Computed values

When a surface W atom (bonded to 10 W, and to N and C of the adsorbate; 0.1 Å above the adsorbate-free surface's top heavy atom) beside intact adsorbed 1,2,4-triazole on bare W(110) (coverage 0.88 per nm²) is calculated with r2SCAN on r2SCAN+rVV10 geometries, the atoms-in-molecules (AIM) charge on W in the ground state is 0.38 e and the Bader charge of W with the core hole (hole charge included) is -0.19 e.